At the GGA-PBEsol level, the Hf-Fe-Ir-Zn compound HfFeIrZn in F-43m shows a formation energy per atom of -0.39 eV atom⁻¹.
According to GGA-PBEsol, NbRu5Si4 in P4/mmm has a formation energy per atom of -0.64 eV atom⁻¹.